Computed values

At the PBEsol level, a neutral N interstitial in YSc6GaN8 in Pmm2 (32-atom cell, from the pure elements) shows an E_form of 1.70 eV. According to PBEsol, a neutral Sb vacancy defect (VSb) (site 1 of 7) in InGa6Sb7 in P1 (28-atom cell, μ_i = μ_i(pure element)) has an E_form of 2.47 eV. At the PBEsol level, a neutral O interstitial in Zr3TiNb2N6 in P1 (24-atom cell, from the pure elements) shows an E_form of 0.37 eV. At the BEEF-vdW level, a neutral Au vacancy defect (VAu) in AuGaTe2 in I-42d (32-atom cell, μ_i = μ_i(pure element)) (remark: doubtful: it includes the strain energy of another functional's geometry) shows an E_form of -0.35 eV. At the r2SCAN+D3(BJ) level, a neutral In vacancy defect (VIn) (site 1 of 6) in In6AlP5Sb2 in R3m (42-atom cell, μ_i = μ_i(pure element)) (remark: doubtful) shows an E_form of 1.87 eV. According to HSE06, a neutral W vacancy defect (VW) (next to 3 Se and 3 Te) in W3MoSe5Te3 in P1 (24-atom cell, μ_i = μ_i(pure element)) (remark: doubtful: it includes the strain energy of another functional's geometry) has an E_form of 3.72 eV. According to PBEsol, a neutral Sn vacancy defect (VSn) in Ti5Ga2Sn in Fmmm (32-atom cell, μ_i = μ_i(pure element)) has an E_form of 3.77 eV. At the r2SCAN level, a neutral S-on-Hf antisite (site 1 of 2) in Hf2TaS3Se3 in P3m1 (36-atom cell, from the pure elements) (remark: doubtful: it includes the strain energy of another functional's geometry) shows an E_form of 6.33 eV. According to HSE06, a neutral Zn vacancy in MgZnS2 in I-42d (32-atom cell, from the pure elements) (remark: doubtful: it includes the strain energy of another functional's geometry) has an E_form of 5.37 eV. At the LDA level, a neutral Hf-on-Ga antisite in Hf2GaC in R3m (28-atom cell, from the pure elements) (remark: doubtful: it includes the strain energy of another functional's geometry) shows an E_form of 1.71 eV. According to r2SCAN, a neutral Ir vacancy defect (VIr) (site 1 of 2) in Ir3B2 in Fdd2 (30-atom cell, B-rich growth conditions) has an E_form of 1.30 eV. According to PET-OMAD-S (machine-learned potential), a neutral Sn antisite on the In site (SnIn) in Ni3InSnS2 in R-3m (28-atom cell, μ_i = μ_i(pure element)) has an E_form of 0.13 eV. According to r2SCAN, a neutral Sn antisite on the Ge site (SnGe) (site 2 of 6) in Sn2Ge3 in Cm (30-atom cell, Sn-rich growth conditions) has an E_form of 0.28 eV. At the LDA level, a neutral Se antisite on the S site (SeS) (site 1 of 2) in Zn7S4Se3 in R3 (28-atom cell, μ_i = μ_i(pure element)) (remark: doubtful: it includes the strain energy of another functional's geometry) shows an E_form of 0.31 eV. At the rMS-RPBEl level, a neutral Hf-on-Cu antisite in HfRh2Cu in P4/mmm (32-atom cell, from the pure elements) (remark: doubtful: it includes the strain energy of another functional's geometry) shows an E_form of -1.24 eV. According to r2SCAN+D3(BJ)-ATM, neutral C at an interstitial site (C_{i}) in VPd6Sb in P4/mmm (32-atom cell, μ_i = μ_i(pure element)) (remark: doubtful: it includes the strain energy of another functional's geometry) has an E_form of 2.18 eV.